1. Li2SnF6 in #162: PET-MAD-S 1.6 (machine-learned potential) formation energy -3.01 eV per atom
2. Ta4Nb4CP7 in Imm2: rev-vdW-DF2 calculated band gap 0.00 eV
3. ordered Sn0.5Si0.5O2 in #20: DFT-PBE density 3.333 g/cm³, mean distance to the nearest neighbour 1.692 Å, lattice constant a 7.442 Å, lattice constant b 7.450 Å, lattice constant c 7.577 Å, mean distance from Sn to its 4 nearest neighbours 1.955 Å
4. M'-YTaO4 in #13, V_{Ta} (q = 0), 24-atom host supercell, chemical potentials taken from the elemental phases: DFT-PBE formation energy 17.03 eV
5. ordered CdS0.5Se0.5 in #31, (100) facet, d_slab = 8.4 Å: LAK electron affinity 4.11 eV
6. Ni2Al5 in #12, Al_{Ni} (q = 0), 28-atom cell, Ni-rich growth conditions: PET-OMat-S (machine-learned potential) formation energy 2.17 eV
7. Be3La2As4 in #187: PET-MAD-S 1.6 (machine-learned potential) formation energy -0.74 eV per atom
8. CuNi11Al4 in #221: EAM (force field) volume 12.4 Å³ per atom
9. Ga3Al2As5 in Imm2, (100) surface, 4.1 Å film: PBE0@PBE calculated smallest direct gap 3.074 eV; vs measured: Al0.40Ga0.60As (alloy, F-43m): band gap 1.92 eV (film, 296 K, band-edge photoluminescence peak energy, composition by AES)
10. Cs8N2BrCl in #216: DFT-PBEsol volume 63.9 Å³ per atom
11. BaAg2SnS4 in I222, (010) surface, 7.1 Å film: WC (remark: doubtful: it includes the strain energy of another functional's geometry) surface energy 0.28 J/m²
12. GeSiCSn in #6, Si_{i} (q = 0), 24-atom host supercell, chemical potentials taken from the elemental phases: DFT-r2SCAN formation energy 4.41 eV
13. GeSc2Se4 in #119: DFT-PBE formation energy -1.19 eV per atom
14. Mg2CaCl6 in #12, ultrathin sheet, thickness 1 layer: PET-OMat-S+D3(BJ) (machine-learned potential) formation energy -2.26 eV per atom
15. ScSi2NbO8 in #119, In_{Si} (site 2 of 2), 1/6 substitution: DFT-PBEsol (remark: doubtful: it includes the strain energy of another functional's geometry) substitution energy 7.82 eV
16. MoN in #194, B_{i} (q = 0), 32 atoms/cell: DFT-PBEsol largest shift of a host atom 0.983 Å
17. Al2GaAs3 in Cmc21: DFT (LDA) electron effective mass 0.29 electron masses
18. TaNb2N3 in #38, (010) facet, d_slab = 7.4 Å: DFT-PBE mean distance to the nearest neighbour 2.148 Å, distance between the film's outermost nuclei 5.751 Å, shortest distance between two atoms 2.051 Å
19. ordered PbS0.5Te0.5 in #166, (11-20) facet, d_slab = 6.7 Å: HSEsol calculated band gap 0.20 eV
20. ilmenite-type MgSnO3, (0001) facet, d_slab = 9.4 Å: PBE+D3(BJ) ionization energy 6.12 eV
21. δ′-LiAl3, (311) facet, d_slab = 12.1 Å: PBE+D3 density of states within about 0.2 eV of the Fermi level 0.356 states/eV per atom
22. NbTiS4 in #187: DFT-PBE density of states within about 0.4 eV of the Fermi level 0.550 states/eV per atom
23. scheelite-type ZrSiO4: DFT-PBE calculated band gap 4.22 eV; vs measured: ZrSiO4 (amorphous): band gap 6.0 eV
24. Ga6N5P in #8, O_{N} (site 3 of 5), 1/10 substitution: SevenNet-l3i5 (machine-learned potential) substitution energy -1.36 eV
25. tetragonal scheelite BiVO4 in I41/a, (001) surface, 8.8 Å film: DFT-PBE ionization energy 7.22 eV
26. Sc3In2Ga3BAl3N12 in #143: DFT-PBEsol formation energy -0.93 eV per atom
27. CuGaSSe in #156, (11-20) facet, d_slab = 5.8 Å: DFT-PBEsol ionization energy 5.25 eV
28. Ga3AlAs4 in P-42m, Ge substituting for Ga (site 2 of 2), under -1.2% of biaxial strain in the (001) plane, 1 in 12: DFT-r2SCAN substitution energy 1.82 eV
29. ordered Hf0.5Zr0.5N in #187: DFT-PBE (remark: without LO-TO splitting) highest zone-center phonon 631 cm⁻¹
30. Rb2WCl6 in #225, V_{W} (q = 0), 36 atoms/cell: DFT-PBE mean outward shift of the defect site's first shell of neighbours 0.583 Å, largest shift of a host atom 0.648 Å
31. zinc-blende AlP in F-43m: DFT (LDA) highest zone-centre vibration of the computed cell 444.4 cm⁻¹
32. HfZr2TiSi8 in #8, V_{Zr} (q = 0) (site 2 of 2), 36 atoms/cell: DFT-PBEsol density of states within about 0.4 eV of the Fermi level 0.240 states/eV per atom